With DFT-r2SCAN, we obtain for Ru3Ni2Cu (P4mm) (-1.5% biaxial strain in the (001) plane) an a of 2.594 Å, a unit-cell parameter c of 10.92 Å, a ρ_calc of 10.94 g/cc, a ⟨dNN⟩ of 2.542 Å, a shortest Ni–X distance (X in the first shell) of 2.486 Å and a longest Ni bond length in the first coordination shell of 2.594 Å. Calculations on Al4B2N2As3P (P1) (at 5 GPa) with DFT-PBEsol yield a R(589 nm) of 33.31 %, a n(589 nm) of 3.708, an optical extinction coefficient at a wavelength of 589 nm of 0.278, a n(193 nm) of 2.030 and an optical extinction coefficient at a wavelength of 193 nm of 2.717.